harmonic transition-state theory on rev-vdW-DF2 predicts that the CH2C(CH2)CO* fragmentation step giving CH2CCH2* + CO* on an Ru(0001) slab (remark: this method missed its lab check on barriers) has a lg(k_fwd/s⁻¹) at 200 °C of 9.6, a lg(k_fwd/s⁻¹) at 300 °C of 10.3, a lg(k_fwd/s⁻¹) at 400 °C of 10.9 and a log10 k_b (s⁻¹ per site, unit coverages) at 300 °C of 3.8. harmonic transition-state theory on optB88-vdW//rev-vdW-DF2 gives decomposition of surface-bound Mo(cyclo-C(CH2CH2)CHCHCHCH) to adsorbed Mo and adsorbed cyclo-C(CH2CH2)CHCHCHCH on molybdenum (110) (remark: the same calculation in rev-vdW-DF2 missed its lab check on barriers; the barrier may be far too high, as the path may not begin at the reactant's lowest pose; DFT didn't follow the whole path) a lg(k_fwd/s⁻¹) at 200 °C of 4.0, a lg(k_fwd/s⁻¹) at 300 °C of 5.6, a lg(k_fwd/s⁻¹) at 400 °C of 6.7 and a log10 k_b (s⁻¹ per site, unit coverages) at 300 °C of 3.8.